{"compound": "Ti2CuIn", "space_group": "P4/mmm", "method": "DFT (r2SCAN)", "Ti–Cu nearest-neighbor distance [Å]": 2.69, "nearest-neighbour spacing d(In–In) [Å]": 2.89}